* HgInGa4Se8 (P-42m): PET-OMAD-S (machine-learned potential) formation enthalpy -0.5 eV/atom
* Ba2MoWO6 (No. 225): HSE06 (remark: doubtful: it includes the strain energy of another functional's geometry) formation enthalpy -2.5 eV/atom
* GaSe (gallium(II) selenide) (No. 225): LDA formation enthalpy -0.4 eV/atom [experiment: GaSe (phase not stated): formation enthalpy = -145 kJ/mol (single crystal, 298.15 K, combustion and synthesis calorimetry)]
* RbCdCl2Br (P4/mmm): r2SCAN formation enthalpy -1.7 eV/atom
* U3As4 (No. 220): PET-OMat-S (machine-learned potential) formation enthalpy -0.7 eV/atom [experiment: formation enthalpy = -720 kJ/mol (298 K)]
* K2OsRuF12 (No. 5): r2SCAN (remark: doubtful: it includes the strain energy of another functional's geometry) formation enthalpy -2.1 eV/atom
* KNaThCl6 (Cm): HSE06 (remark: doubtful: it includes the strain energy of another functional's geometry) formation enthalpy -2.2 eV/atom
* C14H26PdO6 (No. 2): rVV10 formation enthalpy -0.4 eV/atom
* Pt2NiAl4 (No. 166): PET-OMat-S (machine-learned potential) formation enthalpy -0.9 eV/atom
* MoWO5 (No. 38): r2SCAN formation enthalpy -2.2 eV/atom
* ScGe3S6H3 (No. 160): TPSS (remark: doubtful: it includes the strain energy of another functional's geometry) formation enthalpy -0.2 eV/atom
* Sr2SnGeP4 (No. 82): r2SCAN formation enthalpy -0.7 eV/atom